Computed values

Within r²SCAN+rVV10//rev-vdW-DF2, cyclo[CCCH2CHCHCCH2CH]* + * → cyclo[CCCH2CHCHCCHCH]* + H* over Rh(111) (remark: not checked against measurements; the slab's lower magnetic state isn't used) is found to have a reaction energy (each species adsorbed separately) of -0.36 eV.